Computed values

Within DFT-HSE06, InSc3O6 (Cm) is found to have a computed Eg of 5.32 eV.